DFT results

1. dissociation of adsorbed CH3C(CH)CHC(CH2)CH2 into adsorbed CH3C(C)CHC(CH2)CH2 and H on Ru(10-15): RPBE//rev-vdW-DF2 forward barrier E_a,fwd, referenced to the adsorbed reactant 0.61 eV
2. the reaction NH3* → NH2* + H* on Mo(321): RPBE//rev-vdW-DF2 forward barrier E_a,fwd, referenced to the adsorbed reactant 0.74 eV, saddle-point energy with respect to the gaseous reactant -0.02 eV